Simulation summary

Calculations on Rh2PdZn3 [P4/mmm] with DFT-HSE06 yield a minimum optical phonon frequency ω_min at the Γ point (imaginary modes negative) of 102.5 cm-1.

With DFT-PBEsol, we obtain for ordered Sr0.5Ca0.5O [R-3m] a bulk modulus of 103 GPa.

With DFT-r2SCAN, we obtain for Mg2Cd5STe6 [R3m] ((0001)-plane biaxial strain: +2.4%) (remark: without LO-TO splitting) a top zone-centre optical mode of 358 cm-1.

With PBEsol+D3(BJ), we obtain for ordered Na1.75Li0.25O [P-43m] a ΔH_f of -1.44 eV per atom.

Calculations on Mg6Te5S [Pm] with DFT-r2SCAN yield an avg. distance from S to its 4 NNs of 2.538 Å and an avg. distance from Te to its 4 NNs of 2.787 Å.

Calculations on LaYLuAlO6 [R3] with r²SCAN+D3(BJ) (remark: doubtful) yield an effective mass of electrons of 1.42 mₑ.

Calculations on ZrIn2Ga [I4/mmm] (P = 1 GPa) with r²SCAN-L yield a D(E) averaged from about 0.2 eV below to about 0.2 eV above E_F of 0.300 states/eV per atom and a Fermi velocity averaged over the Fermi surface of 7.334 10⁵ m/s.

Calculations on δ′-niobium mononitride ((11-20)-plane biaxial strain: +1%) with DFT-HSE06 yield a minimum optical phonon frequency ω_min at the Γ point (imaginary modes negative) of 174.3 cm-1.

With DFT-HSE06, we obtain for BaSrMg2Ge2 [P4mm] a D(E) averaged from about 0.4 eV below to about 0.4 eV above E_F of 0.068 states/eV per atom.

With DFT-r2SCAN, we obtain for VB [Cmcm] (on the lattice of TiB) an average nearest-neighbor distance of 2.094 Å and a ⟨d⟩ from the V site to its 7 NNs of 2.385 Å.

With PET-OMat-S (machine-learned potential), we obtain for SnSi5C6 [P-4m2] a bulk modulus of 189 GPa.

Calculations on AgMg2InO4 [I-42m] with SevenNet-0+D3(BJ) (machine-learned potential) yield a ΔH_f of -1.79 eV per atom.